{"formula": "MnFeB₂", "sg": "P2₁/m", "xc": "GGA-PBEsol", "minimum first-shell coordination distance d_min of B [Å]": 1.793, "longest B bond length in the first coordination shell [Å]": 1.796}
{"formula": "FeNi₃B₄", "sg": "Pm", "xc": "GGA-PBEsol", "minimum first-shell coordination distance d_min of B [Å]": 1.781, "longest B bond length in the first coordination shell [Å]": 1.811}
{"formula": "MnFeB₈", "sg": "P2/m", "xc": "GGA-PBE", "minimum first-shell coordination distance d_min of B [Å]": 1.706, "longest B bond length in the first coordination shell [Å]": 2.143}
{"formula": "AlB₃N₄", "sg": "C2/m", "xc": "r²SCAN+D3(BJ)", "minimum first-shell coordination distance d_min of B [Å]": 1.391, "longest B bond length in the first coordination shell [Å]": 1.503}
{"formula": "CoNi2B3", "sg": "C2/m", "xc": "r²SCAN", "minimum first-shell coordination distance d_min of B [Å]": 1.776, "longest B bond length in the first coordination shell [Å]": 1.811}
{"formula": "B₈N₇P", "sg": "Cm", "xc": "GGA-PBE", "minimum first-shell coordination distance d_min of B [Å]": 1.553, "longest B bond length in the first coordination shell [Å]": 1.833}
{"formula": "FeCo2NiB2", "sg": "Cm", "xc": "GGA-PBEsol", "minimum first-shell coordination distance d_min of B [Å]": 2.085, "longest B bond length in the first coordination shell [Å]": 2.135}
{"formula": "Sc3YB2N6", "sg": "Cm", "xc": "GGA-PBEsol", "minimum first-shell coordination distance d_min of B [Å]": 1.326, "longest B bond length in the first coordination shell [Å]": 1.355}
{"formula": "AlBP₂", "sg": "C2/m", "xc": "rev-vdW-DF2", "minimum first-shell coordination distance d_min of B [Å]": 1.931, "longest B bond length in the first coordination shell [Å]": 2.195}
{"formula": "MoCrB₈", "sg": "C2/m", "xc": "GGA-PBEsol", "minimum first-shell coordination distance d_min of B [Å]": 1.739, "longest B bond length in the first coordination shell [Å]": 2.268}
{"formula": "ordered Ga₀.₅Al₀.₅BN₂", "sg": "Cm", "xc": "GGA-PBEsol", "minimum first-shell coordination distance d_min of B [Å]": 1.517, "longest B bond length in the first coordination shell [Å]": 1.711}